DFT results

optB86b-vdW predicts that a PtS<sub>2</sub> bilayer with antiparallel layers shifting laterally from AbC AcB to AbC BaC stacking order (compressive normal stress of 1 GPa across the layers, letters run bottom to top, capital letters denote anions) (remark: not checked against measurements; sensitive to the choice of valence shells) has an energy per unit length of a shear soliton (FK model) of 1.065 eV/nm, an E<sub>DW</sub> (tensile wall, FK model) of 1.773 eV/nm and a tensile domain wall width (Frenkel-Kontorova model) of 4.26 nm.
rev-vdW-DF2 gives a parallel bilayer of WS2 sliding from AbA BcB to AbA CaC stacking (at -1% biaxial strain, sites lettered from the bottom, anions in capitals) (remark: not checked against measurements; sensitive to the choice of valence shells) an energy per unit length of a shear soliton (FK model) of 1.011 eV/nm, an E<sub>DW</sub> (tensile wall, FK model) of 1.603 eV/nm and a tensile domain wall width (Frenkel-Kontorova model) of 6.93 nm.
optB86b-vdW predicts that an antiparallel bilayer of PtSe2 sliding from AbC AcB to AbC BaC stacking (at +2% biaxial strain, sites lettered from the bottom, anions in capitals) (remark: not checked against measurements; sensitive to the choice of valence shells) has an energy per unit length of a shear soliton (FK model) of 0.967 eV/nm, an E<sub>DW</sub> (tensile wall, FK model) of 1.556 eV/nm and a tensile domain wall width (Frenkel-Kontorova model) of 4.37 nm.
r²SCAN+rVV10 gives a SnSe<sub>2</sub> bilayer with antiparallel layers shifting laterally from AbC AcB to AbC BaC stacking order (compressive normal stress of 8 GPa across the layers, letters run bottom to top, capital letters denote anions) (remark: not checked against measurements) an energy per unit length of a shear soliton (FK model) of 1.609 eV/nm, an E<sub>DW</sub> (tensile wall, FK model) of 2.619 eV/nm and a tensile domain wall width (Frenkel-Kontorova model) of 2.63 nm.
r²SCAN+rVV10 predicts that a parallel InSe bilayer along the AbbA BccB → AbbA CaaC sliding path (compressive normal stress of 8 GPa across the layers, letters run bottom to top, capital letters denote anions) (remark: not checked against measurements) has an energy per unit length of a shear soliton (FK model) of 1.454 eV/nm, an E<sub>DW</sub> (tensile wall, FK model) of 2.444 eV/nm and a tensile domain wall width (Frenkel-Kontorova model) of 2.52 nm.
r²SCAN+rVV10 predicts that a parallel bilayer of MoSe2 sliding from AbA BcB to AbA CaC stacking (under a vertical pressure of 1 GPa, sites lettered from the bottom, anions in capitals) (remark: not checked against measurements) has an energy per unit length of a shear soliton (FK model) of 1.030 eV/nm, an E<sub>DW</sub> (tensile wall, FK model) of 1.662 eV/nm and a tensile domain wall width (Frenkel-Kontorova model) of 5.51 nm.
rev-vdW-DF2 predicts that a SnS<sub>2</sub> bilayer with antiparallel layers shifting laterally from AbC AcB to AbC BaC stacking order (compressive normal stress of 4 GPa across the layers, letters run bottom to top, capital letters denote anions) (remark: not checked against measurements; sensitive to the choice of valence shells) has an energy per unit length of a shear soliton (FK model) of 1.290 eV/nm, an E<sub>DW</sub> (tensile wall, FK model) of 2.088 eV/nm and a tensile domain wall width (Frenkel-Kontorova model) of 3.20 nm.
rev-vdW-DF2 gives a parallel bilayer of MoS2 sliding from AbA BcB to AbA CaC stacking (sites lettered from the bottom, anions in capitals) (remark: not checked against measurements; sensitive to the choice of valence shells) an energy per unit length of a shear soliton (FK model) of 0.960 eV/nm, an E<sub>DW</sub> (tensile wall, FK model) of 1.551 eV/nm and a tensile domain wall width (Frenkel-Kontorova model) of 6.19 nm.
rev-vdW-DF2 gives a stack of two identically oriented BN monolayers gliding from the Ab Bc to the Ab Ca arrangement (compressive normal stress of 2 GPa across the layers, letters run bottom to top, capital letters denote anions) (remark: not checked against measurements; sensitive to the choice of valence shells) an energy per unit length of a shear soliton (FK model) of 0.887 eV/nm, an E<sub>DW</sub> (tensile wall, FK model) of 1.420 eV/nm and a tensile domain wall width (Frenkel-Kontorova model) of 8.81 nm.
r²SCAN+rVV10 predicts that a HfS<sub>2</sub> bilayer with antiparallel layers shifting laterally from AbC AcB to AbC BaC stacking order (ε<sub>xx</sub> = ε<sub>yy</sub> = -4%, atomic planes listed from the bottom, A/B/C for anions and a/b/c for cations) (remark: not checked against measurements) has an energy per unit length of a shear soliton (FK model) of 0.711 eV/nm, an E<sub>DW</sub> (tensile wall, FK model) of 1.153 eV/nm and a tensile domain wall width (Frenkel-Kontorova model) of 8.28 nm.
rev-vdW-DF2 predicts that a ZrSe<sub>2</sub> bilayer with antiparallel layers shifting laterally from AbC AcB to AbC BaC stacking order (site letters run upward through the stack, cations lowercase and anions uppercase) (remark: not checked against measurements; sensitive to the choice of valence shells) has an energy per unit length of a shear soliton (FK model) of 0.618 eV/nm, an E<sub>DW</sub> (tensile wall, FK model) of 0.970 eV/nm and a tensile domain wall width (Frenkel-Kontorova model) of 6.83 nm.